Calculated properties

Cadmium-site phosphorus in wurtzite CdSe [P6_3mc] (in the growth that favours it most, with chemical potentials relative to the elements of 0 eV for P and -1.15 eV for Cd) was studied in r²SCAN+rVV10 with HSE06 band edges (remark: an unsure finite-size correction; not checked against measurements), where its defect formation energy at the valence band maximum (q = +3) equals 0.41 eV.
Within DD-r²SCAN, oxygen-site arsenic in α-quartz SiO2 (net spin 1 μB at charge +2 and 0 μB at charge +1, in a metastable form at charge +1) (remark: it has rearranged away from the named sites; a lower electronic state was found; a lower state was found) is found to have a (2+/+) defect level above the top of the valence band of 4.94 eV and a (2+/+) defect level below the bottom of the conduction band of 5.64 eV.
Within transition-state theory on RPBE, an individual Ag adatom at the Co(0001) B-step with triangular microfacets (remark: the same calculation in r2SCAN+rVV10 missed its lab check on barriers) is found to have a per-path rate constant for interlayer hopping down the step at 25 °C of 240000 s⁻¹, a per-path rate constant for interlayer hopping down the step at 100 °C of 5.1e+06 s⁻¹, a per-path rate constant for interlayer hopping down the step at 250 °C of 1.6e+08 s⁻¹ and a per-path rate constant for interlayer hopping down the step at 400 °C of 1.1e+09 s⁻¹.
Within LDA, rock salt AlN with Li on 16.7% of the cation sites and V on 16.7% of the cation sites (stress-free, one quasi-random Al32Li8V8N48 cell) (remark: the same calculation in HSE06 missed its lab check) is found to have a calculated E_g (counting any defect levels) of 0.33 eV.
Within PBEsol + spin-orbit coupling + Landauer transport, the asymmetric 47° grain boundary (-3 7 -6)/(-3 1 -6) in C11b WSi2 (remark: the same calculation in r2SCAN missed its lab check on pure metals' clean boundaries; a lower structure may exist; sensitive to the cell, as the crystal has few channels) is found to have an AR of 20.1 fΩ m², a mean electron reflection probability for incidence from the (-3 7 -6) grain of 74.3 %, a mean electron reflection probability for incidence from the (-3 1 -6) grain of 76.6 % and a Landauer conductance divided by cross-sectional area of 0.03749 ×10¹⁵ S/m².
polar orthorhombic (Pca21) ZrO2 with Lu on 6.25% of the cation sites and compensating vacancies on 1.56% of the O sites ((111) film at -2% biaxial strain, one quasi-random Zr30Lu2O63 cell) was studied in r²SCAN (remark: not checked against measurements), where its one third of the trace of the static dielectric tensor at fixed strain equals 24.5, its out-of-plane static dielectric constant at fixed strain equals 25.1, its mean electronic dielectric constant equals 4.96, its long-axis (a) static dielectric constant, strain-clamped equals 20.5, its ε_22(0), electronic plus ionic, at fixed strain equals 25.3 and its low-frequency dielectric constant along [001], the polar axis, at constant strain equals 27.8.
The removal of one surface atom as H2O(g) on restructured, hydroxylated h-La2O3(0001) surface bearing OH, after uptake of 3.3 HCl molecules per nm² (1.20 nm² cell) was studied in RPBE//r²SCAN+rVV10 (remark: not checked against measurements; a rebuilt layer, which a real surface needn't reach; an upper bound), where its E_rem, lowest value among the sites found, any ligands sourced from the surface equals 0.91 eV.
C on Si's site next to interstitial H in 4H-SiC [P63mc] (on the hexagonal site of Si, net spin 0 μB at charge +1 and 1 μB at charge 0, in a metastable form at charge +1) was studied in HISS, where its generalized coordinate change ΔQ, charge states +1/0 equals 0.61 amu^½ Å and its largest shift in atomic position between the relaxed +1 and 0 charge states equals 0.06 Å.
an m-Hf0.5Zr0.5O2 (110) slab in vacuum (P21/c, 8 cation layers) (Hf and Zr in alternate planes, 2×1 cell, bare) was studied in LDA on r²SCAN+rVV10 geometries (remark: not checked against measurements), where its surface energy σ (mean of both faces) equals 1.64 J/m2, its excess energy over the monoclinic bulk crystal (space group P21/c) equals 488.7 meV per cation, its energy of the uncleaved crystal above the bulk monoclinic phase (space group P21/c) equals 0.3 meV per cation and its magnitude of the vacuum-level offset between the two faces equals 0.02 eV.
the gas-phase reaction [InMe2Et]2 → 2 InMe2Et was studied in r²SCAN-D4//PBE0-D3(BJ), where its heat of dissociation at 298 K equals 45.4 kJ/mol.
An O atom (of a hydroxyl; neighbours Ga at 1.86 Å (which has 5 O), In at 2.17 Å (6 O); H at 1.035 Å; 1.03 Å from the defect) at interstitial H (charge +1; as a hydroxyl; nearest metals Ga at 2.3 Å, Zn at 2.6 Å, In at 2.8 Å, In at 2.9 Å and In at 3.0 Å) in amorphous form of InGaZnO4 (1 eV broadening, energy scale calibrated to ZnO's measured peak) was studied in r²SCAN with half a core hole (remark: not checked against measurements; a learned potential made the glass; includes a lasting rearrangement of the glass), where its absolute height of the 1st of 2 peaks in the oxygen K-edge absorption spectrum equals 0.85 Mb and its cross section at the 2nd of 2 maxima in the O K-edge NEXAFS equals 1.89 Mb.
Within HSE06, Y5Pt3 [P6_3/mcm] (r2SCAN structure) is found to have a ρ₀λ product along a (constant mean free path approximation) of 29.6 ×10⁻¹⁶ Ω m², a resistivity–mean free path product for transport along c, constant-λ approximation of 12.2 ×10⁻¹⁶ Ω m² and a ρ·λ (constant-MFP model, with ρ taken as 3/Tr σ) of 20.0 ×10⁻¹⁶ Ω m².
Within r²SCAN, a Ga atom (neighbours O at 1.84, 1.85, 1.88 and 1.92 Å; nearest metal Ga at 2.94 Å; 2.39 Å from the defect) at an O vacancy (charge +2; the missing O was bonded to 1 In and 3 Ga; nearest metals In at 2.0 Å, Ga at 2.2 Å, Ga at 2.4 Å, Ga at 2.8 Å and Ga at 3.3 Å) in In-Ga-O in the amorphous phase (In:Ga at. ratio 1:5) (remark: such values missed their lab check; a learned potential made the glass; includes a lasting rearrangement of the glass) is found to have a ⁷¹Ga C_Q of 27.1 MHz and an asymmetry parameter η of the electric field gradient tensor of 0.19.
Within transition-state theory on r²SCAN+rVV10, HfCl4 adsorbed on a full inhibitor layer of butylphosphonic acid (bound by BuPO3H2 + OH* → PC4H10O3* + H2O; 4.5 per nm²), less one molecule per cell, on hydroxylated monoclinic ZrO2(-111) facet bearing 4.5 bridging OH groups per square nanometer (1.33 nm² cell, gas at 10 Pa) (remark: not checked against measurements; a better pose may have been missed; the reference layer relaxed to a lower form; with estimated vibrations) is found to have a log10 of the equilibrium fractional coverage by the intact molecule at 250 °C, ignoring reactions of -9.0.
the gas-phase dissociative electron attachment e⁻ + RhCp(CO)2 → RhCp(CO)⁻ + CO was studied in r²SCAN-D4//ωB97X-D3(BJ) (remark: not checked against measurements), where its thermochemical threshold E_th(0 K) equals 0.97 eV.
Within HSE06 on r²SCAN geometries, a Zn atom (bonded to 5 O; to 4 O without the defect; 3.64 Å from the defect) at an O vacancy holding one H (charge +1; as H on metal; the missing O was bonded to 2 In and 2 Zn; nearest metals Zn at 1.8 Å, In at 2.2 Å, In at 2.4 Å, Zn at 2.6 Å and Zn at 3.0 Å) in In-Zn-O in the amorphous phase (In:Zn at. ratio 1:3) (remark: such values missed their lab check; a learned potential made the glass) is found to have a ⁶⁷Zn C_Q of -19.0 MHz.
Within optB88-vdW//rev-vdW-DF2, the elementary step *EtCp + *O → *cyclo[C(CH2CH2)CHCHCHCH] + *OH over Mo(110) (remark: the same calculation in rev-vdW-DF2 missed its lab check) is found to have an energy barrier measured from the isolated adsorbed reactants of 1.46 eV.
Within a collision-limit estimate on ωB97M-V//PBE0-D3(BJ), the gas-phase reaction WCl5(py) → WCl5 + pyridine (py: pyridine) (remark: not checked against measurements; spin-orbit coupling is treated only roughly) is found to have a log10 of an upper bound on the high-pressure rate constant in s⁻¹ at 200 °C of 5.2, a log10 of an upper bound on the high-pressure rate constant in s⁻¹ at 300 °C of 7.5 and a log10 of an upper bound on the high-pressure rate constant in s⁻¹ at 400 °C of 9.1.
Within RPBE//rev-vdW-DF2, IrCl2* + H* -> IrCl* + HCl* on Ir (111) (remark: this method puts whole depositions too far uphill; a bond is so stretched that an adsorbate may be little more than its pieces) is found to have a reaction energy for separately adsorbed reactants and products of 0.79 eV.
Within scalar-relativistic r²SCAN, a free pair of neutral rubidium and gold atoms (lowest electronic state found, positive if the Au end is positive) is found to have a μ at 0.8 Å separation of -4.35 D, a μ at 0.9 Å separation of -3.61 D, a μ at 1 Å separation of -3.79 D, a μ at 1.1 Å separation of -4.17 D, a μ at 1.2 Å separation of -4.60 D and a μ at 1.3 Å separation of -5.01 D.
Within r²SCAN+rVV10, the reaction Ru(chd)(CO)3 → Ru(chd)(CO)3* (between the inhibitors; Ru(chd)(CO)3 = tricarbonyl(1,3-cyclohexadiene)ruthenium) at a full inhibitor layer of 3-hexyne (bound by hexyne → C6H9* + ½ H2; 3.2 per nm²), less one molecule per cell, on bare Ru(0001) (1.57 nm² cell) (remark: not checked against measurements; the inhibitors move aside, over an unknown barrier; the top may be a constrained point on the way into the layer) is found to have a transition-state energy relative to the separated reactants of -0.17 eV and an E_a from the adsorbed state of 0.42 eV.
Within r²SCAN, V_N in a TiN(111)/m-HfO2(001)/TiN(111) stack (3.5 Å inside the electrode from interface 1, at a site bonded to 6 Ti, 6.3×10¹³ per cm²) (remark: one site in one model; only its sign was checked against measurements) is found to have an electron barrier shift (positive for an increase in effective work function) of 0.01 eV.
Br adsorbed on clean Ge(100)-p(2×2) with tilted dimers, 9.4 atoms/nm² (1.28 nm² cell) was studied in HSE06//r²SCAN+rVV10 (remark: a rebuilt layer, which a real surface needn't reach; r2SCAN+rVV10 missed its lab check on level shifts), where its change in vacuum level on surface modification, aligned to the potential in the slab interior equals 1.31 eV.
the metathesis reaction Rh(CH2CHCH2)3 + AlH(CH3)2 → RhH(CH2CHCH2)2 + Al(CH2CHCH2)(CH3)2 in the gas phase was studied in ωB97M-V//ωB97X-D3(BJ) (remark: not checked against measurements), where its 298 K enthalpy of the transition structure for elementary step 1 of 2 on the singlet PES relative to infinitely separated reactants equals 10.8 kJ/mol.
Within PBE0-D3(BJ)//ωB97X-D3(BJ), the gas-phase dissociative electron attachment e⁻ + Te(vinyl) → Te + C2H3⁻ (remark: not checked against measurements) is found to have a thermochemical threshold E_th(0 K) of 2.18 eV.
Within transition-state theory on rev-vdW-DF2//r²SCAN+rVV10, the reaction [C6H6N]* + MoCl5 → Cl* + [C6H6N]MoCl4 at a full inhibitor layer of aniline (bound by aniline → C6H6N* + ½ H2; 4.3 per nm²) on pristine (110) surface of NiAl (0.92 nm² cell, gas at 10 Pa) (remark: not checked against measurements; a lower path may exist; from a constrained structure, not a true saddle; the adsorbed precursor is ionized, so this holds only at about one per cell; the top may be a constrained point on the way into the layer; with estimated vibrations) is found to have an Arrhenius activation energy for reaction from the adsorbed state (400 °C) of 2.13 eV and a log k (base 10, k in s⁻¹) for the surface reaction from the adsorbed state at 400 °C of -3.3.
the gas-phase dissociation GaMe(AsH3) → GaMe + AsH3 was studied in B2GP-PLYP-D3(BJ)//ωB97X-D3(BJ) (remark: not checked against measurements), where its energy required to break the bond at T = 0 K equals 0.14 eV.
Within DD-PBE0, one N atom replacing one O atom in amorphous In-Ga-Zn oxide (In:Ga:Zn atomic ratio 4:1:1) (at an O site originally bonded to In at 2.12 Å, In at 2.15 Å, In at 2.17 Å, In at 2.20 Å) (remark: a learned potential made the glass; not checked against measurements, and a related check on crystals missed; one site in one model) is found to have a (+/-) defect level below the bottom of the conduction band of 0.96 eV and a (+/-) defect level above the top of the valence band of 1.90 eV.
The etch step (*Si)SiH2Cl → *SiH + SiHCl(g) (SiHCl leaving) on (111) surface of silicon with one H atop every top-layer Si atom (1.15 nm² cell) was studied in HSE06-D3(BJ)//r²SCAN+rVV10 (remark: r2SCAN+rVV10 missed its lab check on barriers; the products lie above the transition state; the saddle covers only part of the step), where its activation energy equals 1.83 eV and its overall activation barrier including product desorption (maximum energy increase from any state to a subsequent one) equals 2.64 eV.
La2NiGa10 [I4/mmm] (r2SCAN structure) was studied in r²SCAN + spin-orbit coupling + Boltzmann transport with a constant mean free path (remark: not checked against measurements), where its Δρ_⊥/ρ_0 (orbital, averaged over three axes, Bλ = 100 T·nm) equals 8.7 %, its Δρ_⊥/ρ_0 (orbital, averaged over three axes, Bλ = 1000 T·nm) equals 200 %, its longitudinal orbital MR (three-axis average, field × mean free path = 100 T nm) equals 4.1 % and its longitudinal orbital MR (three-axis average, field × mean free path = 1000 T nm) equals 37 %.
one adsorbed Cu atom at a B-type step (triangular microfacet) of Cu(111) with an alternating Cu–Bi step edge was studied in RPBE (remark: the adatom is metastable, as it's lower once it enters or rearranges the surface; the adatom is partly embedded, or the surface buckles under it; the added element's arrangement is assumed), where its adatom energy at the step bottom relative to the terrace equals -0.395 eV.
the TiN/o-Hf0.5Zr0.5O2/TiN stack in short circuit ((001)-oriented Pca2_1 film, Ti-terminated (111) electrodes) (6 cation planes thick, ordered alloy, rock-salt TiN strained to fit the film, abrupt single-domain model, polarization counted from cubic fluorite) was studied in LDA on r²SCAN+rVV10 geometries (remark: the same calculation in r2SCAN+rVV10 missed its lab check; the film is so thin that its interfaces distort its middle; includes any change in the interface's bonding), where its change in electron Schottky barrier height on polarization reversal (P away from minus toward the electrode) equals 0.29 eV.